{"compound": "(0001)-oriented ilmenite-type magnesium metagermanate surface", "system": "9.2 Å slab", "method": "RPBE", "electron affinity χ [eV]": 2.30}
{"compound": "(1 0 0)-oriented lanthanum silver oxysulfide surface", "space_group": "P4/nmm", "system": "8.2 Å slab", "method": "PBE", "electron affinity χ [eV]": 2.72}
{"compound": "(1 0 0)-oriented GaAl2SbAs2 surface", "space_group": "I-4m2", "system": "6.3 Å slab", "method": "PBE", "electron affinity χ [eV]": 4.85}
{"compound": "gallium aluminum antimonide Ga2AlSb3", "space_group": "Imm2", "system": "(1 0 0) slab, 8.8 Å slab", "method": "LDA", "electron affinity χ [eV]": 4.01}
{"compound": "SnGe", "space_group": "R-3m", "system": "(0001) surface, 7.2 Å film, hydrogen-capped", "method": "LDA", "electron affinity χ [eV]": 4.17}
{"compound": "(1 1 0)-oriented CsCl-type cesium iodide surface", "system": "15.9 Å slab", "method": "PBEsol", "electron affinity χ [eV]": 1.49, "experimental value": "CsI (Pm-3m): electron affinity = 0.1 eV"}
{"compound": "CdHgZnSe3", "space_group": "P3m1", "system": "(11-20) surface, 4.3 Å film", "method": "PBEsol", "electron affinity χ [eV]": 3.83}
{"compound": "indium aluminum phosphide InAlP2", "space_group": "R3m", "system": "(11-20) slab, 6.0 Å slab", "method": "LDA", "electron affinity χ [eV]": 5.12}